Calculated properties

Q: What does HSE give for Al3Mo2Cu [P4/mmm]?
A: The minimum optical phonon frequency ω_min at the Γ point (imaginary modes negative) is 77.48 cm-1.

Q: What does rev-vdW-DF2 give for Sr2SOCl2 [C2]?
A: The minimum optical phonon frequency ω_min at the Γ point (imaginary modes negative) is -79.85 cm-1.

Q: What does r²SCAN give for Cd6Au [R-3]?
A: The minimum optical phonon frequency ω_min at the Γ point (imaginary modes negative) is 19.17 cm-1.

Q: What does r²SCAN+D3(BJ) give for C2H4Sb4 [Cc] (at 3 GPa)?
A: The minimum optical phonon frequency ω_min at the Γ point (imaginary modes negative) is 56.11 cm-1.

Task: estimate the DFT-LDA result for Cd2Pb [Fm-3m] (on the lattice of Mg2Pb).
Answer: minimum optical phonon frequency ω_min at the Γ point (imaginary modes negative) 87.80 cm-1

Task: estimate the GGA-PBEsol result for Cs2GeClBr3 [Immm].
Answer: minimum optical phonon frequency ω_min at the Γ point (imaginary modes negative) -91.05 cm-1

Task: estimate the GGA-PBEsol result for MnZn3Te2Se2 [Cmm2] (remark: not the ground state).
Answer: minimum optical phonon frequency ω_min at the Γ point (imaginary modes negative) 52.70 cm-1

Q: What does EAM (force field) give for Pt2Pd3 [I4/mmm]?
A: The minimum optical phonon frequency ω_min at the Γ point (imaginary modes negative) is 65.82 cm-1.

Task: estimate the PET-OMat-S (machine-learned potential) result for In4GaAs5 [I-4].
Answer: minimum optical phonon frequency ω_min at the Γ point (imaginary modes negative) 61.17 cm-1

Q: What does HSE give for Sc4PtAg3 [P4/mmm]?
A: The minimum optical phonon frequency ω_min at the Γ point (imaginary modes negative) is 56.16 cm-1.

Q: What does PET-MAD-S 1.6 (machine-learned potential) give for Mg2AgAu3Cd10 [Cm]?
A: The minimum optical phonon frequency ω_min at the Γ point (imaginary modes negative) is 37.95 cm-1.

Task: estimate the PET-MAD-S 1.6 (machine-learned potential) result for Sn6S2SeTe3 [C2/m].
Answer: minimum optical phonon frequency ω_min at the Γ point (imaginary modes negative) -77.91 cm-1

Task: estimate the PET-MAD-S 1.6 (machine-learned potential) result for NbW2Al6 [C222].
Answer: minimum optical phonon frequency ω_min at the Γ point (imaginary modes negative) -98.22 cm-1

Task: estimate the PET-OMat-S (machine-learned potential) result for Al7P2As3N2 [R3m].
Answer: minimum optical phonon frequency ω_min at the Γ point (imaginary modes negative) 43.55 cm-1

Task: estimate the GGA-PBEsol result for SrMnZnAs [P4/nmm].
Answer: minimum optical phonon frequency ω_min at the Γ point (imaginary modes negative) 38.02 cm-1

Q: What does SevenNet-0 (machine-learned potential) give for NaO2Cl [Cmcm] (remark: doubtful: it relaxed to a cell whose proportions differ from the given one's by over 8%)?
A: The minimum optical phonon frequency ω_min at the Γ point (imaginary modes negative) is -56.24 cm-1.

Q: What does PET-OMat-S (machine-learned potential) give for Ti4MoPt3 [P4/mmm]?
A: The minimum optical phonon frequency ω_min at the Γ point (imaginary modes negative) is 54.10 cm-1.

Task: estimate the PET-OMat-S (machine-learned potential) result for HfRu6Sn [P4/mmm].
Answer: minimum optical phonon frequency ω_min at the Γ point (imaginary modes negative) 64.48 cm-1

Q: What does PET-OMat-S (machine-learned potential) give for CuAg2Sn4 [C2/m]?
A: The minimum optical phonon frequency ω_min at the Γ point (imaginary modes negative) is 39.89 cm-1.

Q: What does MACE-MPA-0 (machine-learned potential) give for Ba3ScO [Pm-3m]?
A: The minimum optical phonon frequency ω_min at the Γ point (imaginary modes negative) is 60.88 cm-1.

Q: What does DFT-LDA give for Sc3S4 [Cmmm]?
A: The minimum optical phonon frequency ω_min at the Γ point (imaginary modes negative) is 141.8 cm-1.

Q: What does SevenNet-0 (machine-learned potential) give for Co2Sn3 [P-3m1]?
A: The minimum optical phonon frequency ω_min at the Γ point (imaginary modes negative) is 81.62 cm-1.

Task: estimate the PET-OMat-S (machine-learned potential) result for Fe14CoGa [Cmmm].
Answer: minimum optical phonon frequency ω_min at the Γ point (imaginary modes negative) 91.58 cm-1

Q: What does GGA-PBEsol give for TiNbPb2As2 [P4mm]?
A: The minimum optical phonon frequency ω_min at the Γ point (imaginary modes negative) is -41.81 cm-1.